## bare anatase TiO2(101), reaction AlMe2(OiPr) → AlMe(OiPr)* + Me* (dissociative adsorption), A_cell = 1.16 nm²
r2SCAN+rVV10 results
remark: charges from the smooth valence density
effective Bader charge at the TS geometry of the Ti atom taking part in the reaction: 2.25 e
effective Bader charge at the TS geometry of the O atom taking part in the reaction: -1.42 e
effective Bader charge at the TS geometry of the Al atom taking part in the reaction: 2.38 e
effective Bader charge at the TS geometry of the C atom taking part in the reaction: -0.37 e